Computed values

At the r2SCAN meta-GGA level, AlMnNb in #194 shows a calculated energy gap of 0.00 eV.
At the r2SCAN+rVV10 level, BiPd4Hf4Sb3 in #42 (constrained to the Hf4Ni4BiSb3 lattice) shows a calculated energy gap of 0.00 eV.
At the HSE06 hybrid DFT level, In2Se in Fmm2 (on the lattice of In2Te) shows a calculated energy gap of 0.00 eV.
At the HSE06 hybrid DFT level, V2HfN2 in #71 (constrained to the HfTi2N2 lattice) shows a calculated energy gap of 0.00 eV.